First-principles data

Compound, Symmetry, Method, Mean atomic volume [Å³ per atom]
CaLa2Pd9, R-3m, r2SCAN meta-GGA, 19